{"compound": "Ga7PAs5Sb", "space_group": "Cm, monoclinic", "method": "DFT (PBEsol)", "calculated energy separation between the highest filled and lowest empty states [eV]": 0.000}
{"compound": "Cr2MnO4", "space_group": "I41md, tetragonal", "system": "chromium-site palladium (Pd_Cr), 1 in 8", "method": "vdW-DF-cx", "calculated energy separation between the highest filled and lowest empty states [eV]": 0.123}
{"compound": "hexagonal Na3Sb", "space_group": "P63/mmc", "system": "Sn substituting for Sb, 1 in 6", "method": "DFT (PBEsol)", "calculated energy separation between the highest filled and lowest empty states [eV]": 0.000}
{"compound": "Cd5SSe2Te2", "space_group": "R3m, rhombohedral", "method": "WC", "calculated energy separation between the highest filled and lowest empty states [eV]": 0.000}
{"compound": "SnC", "space_group": "P63mc, hexagonal", "system": "carbon-site nitrogen (N_C) (site 2 of 2), 25% N", "method": "r2SCAN+D3(BJ)", "calculated energy separation between the highest filled and lowest empty states [eV]": 0.000}
{"compound": "ordered WSe1.25Te0.75", "space_group": "P1, triclinic", "system": "neutral selenium-on-tungsten antisite (Se_W) (site 3 of 4), 24-atom cell", "method": "r2SCAN meta-GGA", "calculated energy separation between the highest filled and lowest empty states [eV]": 0.000}
{"compound": "GaInPSb", "space_group": "Pmm2, orthorhombic", "system": "antimony-site tellurium (Te_Sb), 25% Te", "method": "DFT (PBE)", "calculated energy separation between the highest filled and lowest empty states [eV]": 0.000}
{"compound": "BiSb3Se3Te3", "space_group": "Cm, monoclinic", "method": "HSE06+D3(BJ)", "remark": "doubtful: the step to a band edge, which was taken from another method's bands, may not hold here", "calculated energy separation between the highest filled and lowest empty states [eV]": 0.000}